First-principles data

## Mn2SbVO6 in P21/c
GGA-PBEsol results
remark: not the ground state
bulk modulus K: 187 GPa

## TaNb₃Mo in P1̄, no. 2
MACE-MPA-0 (machine-learned potential) results
bulk modulus K: 201 GPa

## Hf₄CoAg in P4/mmm, no. 123
MACE-MPA-0 (machine-learned potential) results
bulk modulus K: 115 GPa

## MgS in Cmc2₁, no. 36
r²SCAN results
bulk modulus K: 61 GPa
observed: MgS (Fm-3m): bulk modulus = 78.9 GPa